crystal	space group	method	remark	bulk modulus [GPa]	experiment
Ir$_{3}$Mn	P6$_{3}$/mmc, no. 194	DFT-r2SCAN	not the ground state	253	-
CsSbF$_{4}$ (cesium tetrafluoroantimonate)	C2, no. 5	SevenNet-0+D3(BJ) (machine-learned potential)	-	16	-
NiCoRu	I4mm, no. 107	DFT-PBEsol	-	262	-
PbSnBeMgAs$_{4}$	I-4, no. 82	PET-MAD-S 1.6 (machine-learned potential)	-	55	-
CuAgLa$_{2}$	Pmn2$_{1}$, no. 31	DFT-PBEsol	-	56	-
Pd$_{2}$Yb	Fd-3m, no. 227	SevenNet-l3i5 (machine-learned potential)	-	108	-
YInSe2	R-3m	DFT-PBEsol	-	43	-
Mo$_{3}$WNb	I4mm, no. 107	DFT-PBEsol	-	268	-
ZrHf$_{5}$S$_{3}$	R3, no. 146	DFT-PBEsol	-	142	-
Fe2PdNi	I4/mmm	EAM (force field)	-	148	-
AgMo$_{5}$	P2/m, no. 10	DFT-PBEsol	-	241	-
Al$_{2}$PBi	I-42d, no. 122	DFT-HSE06	-	65	-
Rh$_{2}$W$_{3}$MoTi$_{6}$	I4mm, no. 107	PET-OMat-S (machine-learned potential)	-	181	-
Sc$_{4}$P$_{3}$Se	Pm-3m, no. 221	DFT-PBEsol	-	103	-
Hf2RuGe2	P4/mbm	SevenNet-0 (machine-learned potential)	-	173	-
Sc$_{2}$Fe$_{2}$CSn$_{2}$	C2/m, no. 12	DFT-PBEsol	-	107	-
La4CoSb2	Cmmm	DFT-PBEsol	-	54	-
Al$_{2}$Ga$_{3}$InN$_{6}$	C2, no. 5	DFT-PBEsol	-	182	-
Pd$_{7}$V	I4/mmm, no. 139	SevenNet-l3i5 (machine-learned potential)	-	161	-
Ga$_{4}$Ti$_{3}$Hf$_{9}$N$_{2}$	I4mm, no. 107	PET-OMAD-S (machine-learned potential)	-	125	-
ordered MnGaAl0.5In0.5	#38	DFT-r2SCAN	doubtful	58	-
PdNb	C2/m, no. 12	PET-MAD-S 1.6 (machine-learned potential)	-	178	-
RuO$_{2}$ (ruthenium oxide)	P4$_{2}$/mnm, no. 136	DFT-r2SCAN	-	285	bulk modulus 270 GPa (rutile, K' assumed 4)
Zn$_{2}$La$_{2}$SiGe	C2/m, no. 12	DFT-PBEsol	-	82	-